{"formula": "gas-phase dissociative ionization e⁻ + AsH(tBu) → As(tBu) + H⁺ + 2 e⁻", "xc": "CCSD(T)//ωB97X-D3(BJ)", "remark": "not checked against measurements", "thermochemical threshold energy at 0 K [eV]": 16.49}
{"formula": "dissociative electron attachment to gas-phase SeI producing Se⁻ and I", "xc": "ωB97M-V//ωB97X-D3(BJ)", "remark": "not checked against measurements", "thermochemical threshold energy at 0 K [eV]": -0.12}
{"formula": "gas-phase dissociative electron attachment e⁻ + BMe(OH2) → B(OH2) + CH3⁻", "xc": "PBE0-D3(BJ)//ωB97X-D3(BJ)", "remark": "not checked against measurements", "thermochemical threshold energy at 0 K [eV]": 3.86}
{"formula": "Cl⁻ formation from gaseous SnCl2(OH) by electron-induced ion-pair dissociation, leaving SnCl(OH)⁺", "xc": "PBE0-D3(BJ)//ωB97X-D3(BJ)", "remark": "not checked against measurements", "thermochemical threshold energy at 0 K [eV]": 7.99}
{"formula": "gas-phase dissociative ionization e⁻ + GeH2MeCl → GeHMeCl + H⁺ + 2 e⁻", "xc": "ωB97M-V//ωB97X-D3(BJ)", "remark": "not checked against measurements", "thermochemical threshold energy at 0 K [eV]": 16.94}
{"formula": "gas-phase ion-pair formation e⁻ + SiH3(tBu) → SiH2(tBu)⁺ + H⁻ + e⁻", "xc": "CCSD(T)//ωB97X-D3(BJ)", "remark": "not checked against measurements", "thermochemical threshold energy at 0 K [eV]": 10.12}
{"formula": "gas-phase electron-impact dissociative ionization Ir(OAc)3 + e⁻ → OAc⁺ (rearranged) + Ir(OAc)2 + 2e⁻", "xc": "PBE0-D3(BJ)//ωB97X-D3(BJ)", "remark": "not checked against measurements", "thermochemical threshold energy at 0 K [eV]": 11.14}
{"formula": "gas-phase dissociative electron attachment e⁻ + Al(hfac) → Al + hfac⁻", "case": "hfac: hexafluoroacetylacetonato", "xc": "B2GP-PLYP-D3(BJ)//ωB97X-D3(BJ)", "remark": "not checked against measurements", "thermochemical threshold energy at 0 K [eV]": 1.25}
{"formula": "gas-phase dissociative ionization e⁻ + HfCp2F → HfCpF⁺ + Cp + 2 e⁻", "xc": "ωB97M-V//ωB97X-D3(BJ)", "remark": "not checked against measurements", "thermochemical threshold energy at 0 K [eV]": 10.99}
{"formula": "gas-phase dissociative ionization e⁻ + WF5(NHMe) → WF4(NHMe) + F⁺ + 2 e⁻", "xc": "B2GP-PLYP-D3(BJ)//ωB97X-D3(BJ)", "remark": "not checked against measurements", "thermochemical threshold energy at 0 K [eV]": 21.83}
{"formula": "dissociative ionization of gaseous SnCl2Br2 into SnCl2Br + Br⁺ + 2 e⁻ by electron impact", "xc": "PBE0-D3(BJ)//ωB97X-D3(BJ)", "remark": "not checked against measurements", "thermochemical threshold energy at 0 K [eV]": 14.70}
{"formula": "the gas-phase dissociative ionization e⁻ + iPr → C3H6 + H⁺ + 2 e⁻", "case": "parent molecule: isopropyl radical", "xc": "CCSD(T)//ωB97X-D3(BJ)", "remark": "not checked against measurements", "thermochemical threshold energy at 0 K [eV]": 15.10}